According to DFT-HSE06, Nb2GaC MAX phase (P63/mmc) has a density of states within about 0.2 eV of the Fermi energy of 0.355 states/eV per atom.
According to DFT-PBEsol, the (11-20) surface of AgSnBi (R-3m) (d_slab = 9.0 Å) has a density of states within about 0.2 eV of the Fermi energy of 0.495 states/eV per atom.
According to r2SCAN+SOC, the (100) surface of W2B3 (Imm2) (d_slab = 7.6 Å) has a density of states within about 0.2 eV of the Fermi energy of 0.307 states/eV per atom.
At the DFT-r2SCAN level, the (10-10) surface of La2Sc (R32) (5.3 Å film) shows a density of states within about 0.2 eV of the Fermi energy of 1.464 states/eV per atom.
According to DFT-PBEsol, the (010) surface of RbO2F2 (C2/m) (d_slab = 4.4 Å) has a density of states within about 0.2 eV of the Fermi energy of 0.977 states/eV per atom.
At the rev-vdW-DF2 level, the (001) surface of Ta5Ru6Cu (Immm) (d_slab = 13.1 Å) (remark: doubtful) shows a density of states within about 0.2 eV of the Fermi energy of 0.656 states/eV per atom.
At the DFT-PBEsol level, the (110) surface of V3Ru (Fm-3m) (d_slab = 10.4 Å) shows a density of states within about 0.2 eV of the Fermi energy of 0.998 states/eV per atom.
At the DFT-HSE06 level, the (110) surface of La3Pt3P2 (Cmcm) (d_slab = 7.8 Å) shows a density of states within about 0.2 eV of the Fermi energy of 0.461 states/eV per atom.
At the DFT-r2SCAN level, the (010) surface of Fe4Pd3Ni (C2/m) (d_slab = 5.4 Å) shows a density of states within about 0.2 eV of the Fermi energy of 0.742 states/eV per atom, a spin polarization P close to the Fermi level of -60.46 % and a maximum site-projected spin moment of 3.349 Bohr magnetons.
At the WC level, the (001) surface of LaCo4B4 (P4_2/n) (d_slab = 3.8 Å) shows a density of states within about 0.2 eV of the Fermi energy of 0.730 states/eV per atom.
At the DFT-r2SCAN level, the (10-10) surface of LuPtSn (P-62m) (d_slab = 6.4 Å) shows a density of states within about 0.2 eV of the Fermi energy of 0.634 states/eV per atom.
According to HSE06+D3(BJ), VSn2S6 (R-3) has a density of states within about 0.2 eV of the Fermi energy of 0.255 states/eV per atom.
At the DFT-HSE06 level, Ca3Mg2In3 (Immm) shows a density of states within about 0.2 eV of the Fermi energy of 0.332 states/eV per atom.
At the DFT-r2SCAN level, Si3CGe2 (P3m1) shows a density of states within about 0.2 eV of the Fermi energy of 0.088 states/eV per atom.
According to DFT (LDA), the (11-20) surface of Ti2In (P6_3/mmc) (d_slab = 9.4 Å) has a density of states within about 0.2 eV of the Fermi energy of 1.587 states/eV per atom.
At the HISS level, the (010) surface of ScPtGaAl (Cmc2_1) (d_slab = 9.7 Å) shows a density of states within about 0.2 eV of the Fermi energy of 0.400 states/eV per atom.
According to DFT-PBEsol, the (100) surface of PrCo2Si2 (I4/mmm) (5.8 Å film) (remark: doubtful) has a density of states within about 0.2 eV of the Fermi energy of 1.867 states/eV per atom and a spin polarization P close to the Fermi level of 59.96 %.
At the DFT-r2SCAN level, Ir4Al (I4/m) shows a density of states within about 0.2 eV of the Fermi energy of 0.712 states/eV per atom.
At the DFT-r2SCAN level, the (10-10) surface of CaAuAl (P-62m) (6.2 Å film) (remark: doubtful) shows a density of states within about 0.2 eV of the Fermi energy of 0.461 states/eV per atom.
At the r2SCAN+D3(BJ) level, the (100) surface of Sc2PdSi2 (P4/mbm) (d_slab = 6.3 Å) shows a density of states within about 0.2 eV of the Fermi energy of 0.684 states/eV per atom.
According to DFT-r2SCAN, the (110) surface of HfZr4C5 (I4/mmm) (4.7 Å film) has a density of states within about 0.2 eV of the Fermi energy of 0.082 states/eV per atom.
According to BLYP, ordered Sn0.25Ge0.75 (Pmm2) has a density of states within about 0.2 eV of the Fermi energy of 0.047 states/eV per atom.
At the DFT-r2SCAN level, the (110) surface of NbNi2Al (P4/mmm) (d_slab = 5.9 Å) (remark: doubtful) shows a density of states within about 0.2 eV of the Fermi energy of 0.614 states/eV per atom.
At the r2SCAN+SOC level, the (110) surface of IrRhIn2 (Fm-3m) (11.3 Å film) shows a density of states within about 0.2 eV of the Fermi energy of 0.438 states/eV per atom.
At the DFT-PBEsol level, CaYO4 (Cm) shows a density of states within about 0.2 eV of the Fermi energy of 0.857 states/eV per atom, a Voigt–Reuss–Hill shear modulus of 30.85 GPa, a polycrystalline Young's modulus (Hill) of 82.77 GPa, a Voigt-Reuss-Hill Poisson ratio ν_VRH of 0.341, a speed of sound (longitudinal, polycrystalline) of 5.642 km s⁻¹ and a polycrystalline shear wave velocity of 2.769 km s⁻¹.
According to DFT-r2SCAN, VW3CN3 (P3m1) has a density of states within about 0.2 eV of the Fermi energy of 0.431 states/eV per atom.
At the DFT-PBEsol level, the (100) surface of SrIrPdGa2 (P4/nmm) (d_slab = 6.5 Å) (remark: doubtful) shows a density of states within about 0.2 eV of the Fermi energy of 0.616 states/eV per atom.
According to DFT-PBEsol, the (110) surface of Ti2MoSb (P4/mmm) (d_slab = 7.2 Å) has a density of states within about 0.2 eV of the Fermi energy of 0.964 states/eV per atom.
According to DFT-PBEsol, the (100) surface of FePtNi2 (I-4m2) (d_slab = 7.3 Å) has a density of states within about 0.2 eV of the Fermi energy of 1.131 states/eV per atom, a spin polarization P close to the Fermi level of -55.11 % and a maximum site-projected spin moment of 3.109 Bohr magnetons.
According to r2SCAN+SOC, IrGe4 (Ccce) has a density of states within about 0.2 eV of the Fermi energy of 0.292 states/eV per atom.
According to DFT-r2SCAN, the (110) surface of Mn4CuAl5 (P4/mmm) (3.9 Å film) has a density of states within about 0.2 eV of the Fermi energy of 0.543 states/eV per atom, a spin polarization P close to the Fermi level of -36.57 % and a maximum site-projected spin moment of 3.896 Bohr magnetons.
According to r2SCAN+SOC, the (100) surface of NbSn2 (I4/mmm) (7.3 Å film) has a density of states within about 0.2 eV of the Fermi energy of 0.528 states/eV per atom.